crystal	symmetry	case	lab value	method	result
wurtzite MgO	P63mc, No. 186	neutral vacancy on the Mg sublattice (V_Mg), 48-atom host supercell	undoped MgO (magnesia, Fm-3m): band gap = 7.8 eV	DFT (PBE)	computed widest gap near the Fermi level 3.139 eV; computed gap between filled and empty levels 0.000 eV
Bi2Sb2Se3Te3	Cm, No. 8	neutral vacancy on the Se sublattice (V_Se) (site 2 of 3), 30-atom host supercell	-	HSE06 hybrid DFT	computed widest gap near the Fermi level 0.557 eV; computed gap between filled and empty levels 0.557 eV
SnGe3SSe3	R3m, No. 160	neutral vacancy on the Se sublattice (V_Se) (site 2 of 3), 32-atom host supercell	-	HSE06 hybrid DFT	computed widest gap near the Fermi level 0.483 eV; computed gap between filled and empty levels 0.000 eV
CsO3Cl	P21/m	Se substituting for Cl, 25% Se	-	PBE0@PBE	computed widest gap near the Fermi level 4.864 eV; computed gap between filled and empty levels 2.952 eV; net spin moment of the cell 1 μB; largest spin moment on one atom 0.145 μB